Calculated properties

MnP-type nickel monosilicide, (001) facet, 5.5 Å thick film; r²SCAN; γ_surf: 2.03 J m-2
monoclinic CoIrNi₂Si₄ (#11); PET-OMat-S (machine-learned potential); V/N: 12.8 Å3/atom
corundum-type indium(III) oxide (#167), (10-11) facet, 9.2 Å thick film; GGA-PBE; electron affinity χ: 5.71 eV; vs lab value: In2O3 (Ia-3): electron affinity 4.5 eV
SnGe2S3Se3 (P31m); HSEsol (remark: doubtful: it includes the strain energy of another functional's geometry); enthalpy of mixing ΔH_mix from the P3m1 end members GeSSe and SnSSe: 11.85 meV per atom